Computed values

Formula, Case, Theory, Remark, Result
H-covered 4H-SiC(000-1) with bilayer steps, "cell's unreacted Si-H bonds (3, held in place) around the step SiH2(g) + H* → SiH3* (at a surface Si atom at a step's edge; with very narrow terraces), 2.6 nm² cell", PBEsol Born charges, "not checked against measurements; the product may have lower forms; rough, from few k-points", total integrated IR intensity of their stretching bands after the step (out-of-plane polarization) 12 km/mol
Σ11 (110) twist grain boundary in bcc Mo, -, r²SCAN + Landauer transport, this method missed its lab check, "resistance-area product 1.03 fΩ m²; mean electron reflection probability 54.3 %; area-normalised Landauer conductance, G/A 0.5290 ×10¹⁵ S/m²"
CoCp2 adsorbed on α-quartz SiO2(0001) with 9.7 geminal silanols per nm², "coverage 0.70 × 10¹⁴ cm⁻², molecular state", r²SCAN+rVV10, this method missed its lab check, "adsorption energy, negative when adsorption is favourable -0.51 eV"
the reaction Ir(MeCp)(cod)* + O* → Ir(cyclo[CCH2CH2CHCHCH2CH2CH])(MeCp)* + OH* on Ir(111), "cod: 1,5-cyclooctadiene", harmonic transition-state theory on RPBE//rev-vdW-DF2, "a lower path, on which other bonds change too, may exist", "base-10 logarithm of the per-site forward rate constant in s⁻¹ at 200 °C and unit coverages -0.8; base-10 logarithm of the per-site forward rate constant in s⁻¹ at 300 °C and unit coverages 1.6; base-10 logarithm of the per-site forward rate constant in s⁻¹ at 400 °C and unit coverages 3.4; log10 of the reverse rate coefficient in s⁻¹ per surface site at 300 °C, for unit coverages of the reacting species -5.1"